First-principles data

## amorphous Ta2O5 between TiN(001) electrodes with 5.2 more O per nm², Ta atom (bonded to 6 O at 1.86 to 2.22 Å; 3.5 Å into the amorphous Ta2O5 from the electrode's outer plane) in a stack
LAK ΔSCF on r²SCAN geometries results
remark: atoms' shifts narrowly missed their lab check; one small model of the interface; the oxide's binding energies are probably too high
difference of the Ta 4f binding energy from that of gaseous TaF5 (the solid's counted from the Fermi level, and the gas's from the vacuum level): -10.24 eV

## amorphous SiO₂ film with TaN(001) top and bottom electrodes and 4.0 × 10¹⁴ cm⁻² of extra oxygen, Ta atom (bonded to 1 O at 1.97 Å and 5 N at 2.13 to 2.40 Å; in the electrode's outer plane) in a stack
LAK ΔSCF on r²SCAN geometries results
remark: atoms' shifts narrowly missed their lab check; one small model of the interface
difference of the Ta 4f binding energy from that of gaseous TaF5 (the solid's counted from the Fermi level, and the gas's from the vacuum level): -11.01 eV
core-level Ta 4f binding-energy shift (relative to the mean line inside the electrode): 0.72 eV

## amorphous HfO₂ film with TaN(001) top and bottom electrodes and 4.8 × 10¹⁴ cm⁻² of extra oxygen, Ta atom (bonded to 6 N at 2.20 to 2.28 Å; 4.4 Å into the electrode from the electrode's outer plane) in a stack
LAK ΔSCF on r²SCAN geometries results
remark: atoms' shifts narrowly missed their lab check; one small model of the interface; the stack has a lower, rebuilt form
difference of the Ta 4f binding energy from that of gaseous TaF5 (the solid's counted from the Fermi level, and the gas's from the vacuum level): -11.80 eV
core-level Ta 4f binding-energy shift (relative to the mean line inside the electrode): -0.02 eV

## amorphous Al₂O₃ film with TaN(001) top and bottom electrodes and 4.8 × 10¹⁴ cm⁻² of extra oxygen, Ta atom (bonded to 1 O at 1.85 Å and 5 N at 2.06 to 2.31 Å; in the electrode's outer plane) in a stack
r²SCAN ΔSCF results
remark: atoms' shifts narrowly missed their lab check; one small model of the interface; the stack has a lower, rebuilt form
difference of the Ta 4f binding energy from that of gaseous TaF5 (the solid's counted from the Fermi level, and the gas's from the vacuum level): -10.95 eV
core-level Ta 4f binding-energy shift (relative to the mean line inside the electrode): 0.79 eV

## monoclinic HfO2(001) between TaC(001) electrodes, Ta atom (bonded to 5 C at 2.05 to 2.31 Å; in the electrode's outer plane) in a stack
LAK ΔSCF on r²SCAN geometries results
remark: atoms' shifts narrowly missed their lab check; one small model of the interface
difference of the Ta 4f binding energy from that of gaseous TaF5 (the solid's counted from the Fermi level, and the gas's from the vacuum level): -12.10 eV
core-level Ta 4f binding-energy shift (relative to the mean line inside the electrode): -0.25 eV